Computed values

Formula & Space group & Case & Theory & Distance between the Ni-Si neighbours that the load stretches most (at 0% shear strain) [Å] & Distance between the Ni-Si neighbours that the load stretches most (at 1.4% shear strain) [Å] & Distance between the Ni-Si neighbours that the load stretches most (at 3.5% shear strain) [Å] \\
\hline
Ni$_3$Si & Pm$\bar{3}$m & L1₂ structure, shear on (111) along [11$\bar{2}$], all other stresses relaxed & r²SCAN & 2.448 & 2.463 & 2.487 \\